Calculated properties

Al9Hf2Sc (P4/mmm), V_Al^0 (site 4 of 4), 24-atom supercell, elemental reference states | HSE06 hybrid DFT (remark: doubtful: it includes the strain energy of another functional's geometry) | formation enthalpy: 1.34 eV
InSc7 (Fm-3m), Lu_Sc (next to 2 In and 10 Sc), 1 of 28 replaced | r²SCAN+SOC (remark: doubtful: the average over energy may be far from the value at the Fermi level itself, and can even change the other way) | mean density of states in a window of roughly ±0.4 eV centred on EF: 1.380 states/eV per atom
MgCdZn2Se4 (P3m1), neutral Cd-on-Mg antisite, 32-atom cell, from the pure elements | optB88-vdW (remark: doubtful: it includes the strain energy of another functional's geometry) | formation enthalpy: 1.62 eV
Al2SrS4 (I422) | HSE12 | conduction-band effective mass: 0.53 m_e
AuFe2Zr3 (101) (P4/mmm), 5.9 Å thick film | r2SCAN meta-GGA (remark: doubtful) | magnetic moment: 0.26 Bohr magnetons per atom
Ba2AgCu (P21/m), (010) surface, 9.3 Å film | DFT (PBEsol) | vacuum work function: 2.60 eV
Rh4ScY3Te4 (P-43m) | r2SCAN meta-GGA | conduction-band effective mass: 0.18 m_e
PtSn4-type Sn4Ir (010), 23.0 Å thick film | r²SCAN+SOC (remark: doubtful) | mean density of states in a window of roughly ±0.2 eV centred on EF: 0.332 states/eV per atom
Ni2Ge (P6_3/mmc), Pt_Ni (14-fold site), 1 of 24 replaced | PBEsol+DMFT | maximum dynamically screened moment of a d shell in the paramagnetic state: 0.110 μB | largest equal-time local magnetic moment of any d shell: 1.002 μB
In5PdY3 (P31m) | DFT-LDA | mean density of states in a window of roughly ±0.4 eV centred on EF: 0.376 states/eV per atom
MnFe2ZnN (P4/mmm) | r2SCAN meta-GGA | mean density of states in a window of roughly ±0.4 eV centred on EF: 0.510 states/eV per atom | spin polarisation near the Fermi level: -64.34 % | largest on-site spin moment: 3.226 μB
Al6C3N2 (R-3m), Pb substituting for Al (next to 3 C), 1 in 18 | r2SCAN meta-GGA | cell length a: 3.293 angstrom | cell parameter along the c axis: 40.58 angstrom | average distance from the impurity site to the 3 nearest atoms: 2.122 angstrom | volume change per atom: 3.106 %
GaZn3Ca (I4mm) | SCAN+rVV10 (remark: doubtful: it includes the strain energy of another functional's geometry) | formation energy: -0.35 eV atom⁻¹
Al3Ga2PSb4 (C2) | HSE06 hybrid DFT | calculated VBM–CBM gap: 1.07 eV
Al3Ni2Pt (10-10) (P-3m1), 10.8 Å thick film | r2SCAN meta-GGA | calculated VBM–CBM gap: 0.00 eV
Sn2AuNi2 (11-20) (P3m1), 4.3 Å thick film | r²SCAN+rVV10 | vacuum work function: 4.63 eV